Task: estimate the r2SCAN+D3(BJ) result for monoclinic AlInGa2O6 [Cm] (remark: doubtful: it includes the strain energy of another functional's geometry).
Answer: mixing energy relative to InGaO3 and AlGaO3 in the Cm structure 59.71 meV/atom

Q: What does r2SCAN+rVV10+SOC give for Y6ScGaN8 [C2/m] (remark: doubtful: it includes the strain energy of another functional's geometry)?
A: The formation enthalpy is -1.78 eV atom⁻¹.